Calculated properties

formula & space group & system & theory & remark & calculated bandgap energy [eV] & expt. \\
\hline
MoSeTe & #164 & - & HSE06@PBE & - & 0.9 & - \\
CaAl2Pb2 & P-3m1 & - & TPSS & - & 0.0 & - \\
MgSeO & #146 & in the unit cell of MgTeO & RPBE & - & 1.4 & - \\
CuPt-ordered GaAlAs2 & #160 & - & GW (G₀W₀@PBE) & - & 1.4 & - \\
CdI2 & - & sheet, +0.8% biaxial strain in its plane & HSE06 & - & 3.6 & - \\
SnGe3Te4 & #8 & - & GW (G₀W₀@PBE) & - & 0.3 & - \\
ZrPtS2Se2 & - & atomically thin sheet, biaxial strain ε_∥ = +1.5% & HSE06@PBE & - & 1.3 & - \\
CsCdI2Br & #47 & - & HSE06 & - & 2.4 & - \\
CaF2 & P42/mnm & +1.2% biaxial strain in the (001) plane & PW91 & - & 6.8 & unstrained CaF2 (Fm-3m): band gap 12.1 eV (bulk) \\
cubic scandium mononitride & - & biaxial ε_∥ = -1%, (001) plane & HSE06 & - & 0.9 & unstrained ScN (Fm-3m): band gap 0.9 eV \\
In4Se3S & P3m1 & +2.25% shear strain between [11-20] and [0001] & PBE0@PBE & - & 1.8 & - \\
Cd5Hg3Te8 & #8 & - & PBE & doubtful: the gap is so narrow that the bands may be crossed or inverted & 0.0 & - \\
Al4P3As & Amm2 & on the lattice of Ga4P3As & PBEsol & - & 1.2 & - \\
cubic hafnium dioxide & #225 & - & PBEsol & - & 3.6 & HfO2 (phase not stated): band gap 5.8 eV (approximate value) \\
Ti3HfCN3 & #38 & biaxial ε_∥ = +0.75%, (100) plane & vdW-DF-C09 & - & 0.0 & - \\
Ba2NiCl4I2 & #139 & - & LDA & doubtful: the gap is so narrow that the bands may be crossed or inverted & 0.1 & - \\